DFT results

Formula	Symmetry	System	Functional	Remark	Result
Co2NiSi3P6	C2	-	GGA-PBEsol	-	lowest optical phonon at the zone centre (negative if imaginary) 52.48 cm⁻¹
ordered Sn0.6Si0.4	I4_1/amd, no. 141	-	HSE06	-	lowest optical phonon at the zone centre (negative if imaginary) 41.91 cm⁻¹
Ga5In2As6Sb	R3m, no. 160	-	PET-OMAD-S (machine-learned potential)	-	lowest optical phonon at the zone centre (negative if imaginary) 24.29 cm⁻¹
BiCdRbI6	P312, no. 149	under 6 GPa pressure	GGA-PBEsol	-	lowest optical phonon at the zone centre (negative if imaginary) -40.13 cm⁻¹; mean electronic relative permittivity 5.958; long-wavelength refractive index (mean over directions) 2.441; birefringence (extraordinary less ordinary index) -0.059
Ca2ZnWO6	I4/m	-	HSE06	-	lowest optical phonon at the zone centre (negative if imaginary) -141.1 cm⁻¹
InAg2Ti	P4mm, no. 99	-	HSE06	-	lowest optical phonon at the zone centre (negative if imaginary) 77.90 cm⁻¹
ordered Na0.8Li0.2I	Immm, no. 71	-	HSE06	doubtful: two programs disagree under PBEsol	lowest optical phonon at the zone centre (negative if imaginary) -92.98 cm⁻¹
Ni5Nb	F-43m, no. 216	-	PET-OMat-S (machine-learned potential)	-	lowest optical phonon at the zone centre (negative if imaginary) 73.47 cm⁻¹
BaZnOS (barium zinc oxysulfide)	P6_3mc, no. 186	-	r²SCAN	-	lowest optical phonon at the zone centre (negative if imaginary) 50.19 cm⁻¹; mean electronic relative permittivity 4.580; long-wavelength refractive index (mean over directions) 2.140; birefringence (extraordinary less ordinary index) -0.202
Au5Ti	Cmmm, no. 65	-	HSE06	-	lowest optical phonon at the zone centre (negative if imaginary) 54.59 cm⁻¹
AgCsH3	I4/mmm, no. 139	-	BEEF-vdW	-	lowest optical phonon at the zone centre (negative if imaginary) 47.74 cm⁻¹
TlCdCsCl6	P312, no. 149	ε_biax = -0.75% in the (0001) plane	r²SCAN	-	lowest optical phonon at the zone centre (negative if imaginary) 44.17 cm⁻¹; mean electronic relative permittivity 2.760; long-wavelength refractive index (mean over directions) 1.661
CaF2-type cobalt disilicide	-	applied [110]–[001] shear of +2.25%	GGA-PBEsol	-	lowest optical phonon at the zone centre (negative if imaginary) 334.9 cm⁻¹
Nb2LuLaO8	Cm, no. 8	-	GGA-PBEsol	-	lowest optical phonon at the zone centre (negative if imaginary) 51.25 cm⁻¹; mean electronic relative permittivity 5.340; long-wavelength refractive index (mean over directions) 2.311
CO2	Pa-3	at 6 GPa	rVV10	-	lowest optical phonon at the zone centre (negative if imaginary) 113.3 cm⁻¹
Ga3In2N4Sb	Cm	-	GGA-PBEsol	-	lowest optical phonon at the zone centre (negative if imaginary) 48.71 cm⁻¹